DFT results

| formula | symmetry | system | functional | remark | result |
|---|---|---|---|---|---|
| vacancy-ordered double perovskite Rb2ZrCl6 | Fm-3m | - | SevenNet-0 (machine-learned potential) | - | formation enthalpy -2.04 eV per atom |
| C3N5Nb8 | Pmmm, #47 | - | PBE | - | maximum first-shell Nb–neighbour separation r_max 2.280 angstrom |
| YSc5N6 | C2/m | - | PET-OMat-S (machine-learned potential) | - | formation enthalpy -1.91 eV per atom |
| CdHgZn2S4 | P3m1 | -1% biaxial strain in the (0001) plane | HSE06@PBE | - | theoretical band-gap energy 1.63 eV |
| Al2As2GaP | P3m1, #156 | uniaxial strain ∥ [0001]: +1% | PBEsol | - | volume per atom 22.1 A^3/atom |
| Ru4PdNi3Si4 | Pm | +1% uniaxial strain along [010], other dimensions held | LAK | - | density of electronic states g(E) within roughly 0.4 eV on either side of the Fermi level 0.654 states/eV per atom |
| As4Eu2Na4Si | Cc, #9 | - | PBE+U | - | volume per atom 26.8 A^3/atom |
| rutile O2V | P4_2/mnm, #136 | - | CHGNet 0.3.0 (machine-learned potential) | doubtful: it relaxed to a cell whose proportions differ from the given one's by over 8% | Voigt–Reuss–Hill shear modulus 60.97 GPa; E_Hill 166.6 GPa; C11 259.9 GPa; C12 205.9 GPa; C13 167.4 GPa; C33 271.2 GPa |
| EuZnSn | Immm | - | LDA (VWN) | - | density of electronic states g(E) within roughly 0.2 eV on either side of the Fermi level 0.973 states/eV per atom; spin polarization near E_F 67.60 %; largest local magnetic moment (spin contribution) 6.714 μB |
| Nb2CN | P-3m1 | P-3m1 order with 25% unlike pairs | PET-OMat-S (machine-learned potential) | - | volume per atom 11.1 A^3/atom |
| SSe2 | C2, #5 | -3% biaxial strain parallel to (001), zero out-of-plane strain | PBE+D3(BJ) | - | strain energy 5.778 meV/atom; avg. in-plane stress (+ = tension) -1.346 GPa |
| InAlPAs | Pmm2 | -4.5% biaxial strain in the (001) plane, other dimensions held | PBEsol | - | strain energy 52.62 meV/atom; avg. in-plane stress (+ = tension) -8.591 GPa |
| ordered Sn0.5Ge0.25Si0.25 | Pmm2, #25 | - | SCAN | - | volume per atom 27.8 A^3/atom |
| C2N3Zr5 | R-3m, #166 | - | MACE-MPA-0 (machine-learned potential) | - | volume per atom 12.6 A^3/atom |
| Mo2ReS8W | P3m1, #156 | (0001) in-plane biaxial strain of +3.6% | PBE+D3(BJ) | - | density of electronic states g(E) within roughly 0.4 eV on either side of the Fermi level 0.245 states/eV per atom; spin polarization near E_F 14.68 %; largest local magnetic moment (spin contribution) 0.350 μB; strain energy 26.37 meV/atom; avg. in-plane stress (+ = tension) 7.000 GPa |
| ordered Cd0.5Zn0.5Sb2 | F222, #22 | - | PBE | - | lowest optical phonon frequency at Γ (imaginary shown as negative) 31.46 1/cm |